Computed values

Crystal, Space group, measured, Theory, E_form [eV atom⁻¹]
Ge3P4, P-43m, -, r2SCAN, 0.03
YIrO4, P2_1/c, -, r2SCAN, -2.11
Mn2FeZnN, P4/mmm, -, r2SCAN, -0.28
KAu2Sn, Pnma, -, r2SCAN, -0.32
Cu6NbO8, I422, -, r2SCAN, -1.12
In5Bi, R32, -, PBEsol, 0.02
MnV2O5, Cmcm, -, r2SCAN+rVV10, -2.52
Ni3S4, Fd-3m, formation enthalpy -301.2 kJ/mol (298 K), r2SCAN, -0.49
Rb2C2O4, Pbam, -, r2SCAN, -1.66
PbInO2, R-3m, -, r2SCAN, -1.39
TeSO4, Cc, -, r2SCAN+rVV10, -1.11
SrNi2Sb2, I4/mmm, -, r2SCAN+rVV10, -0.57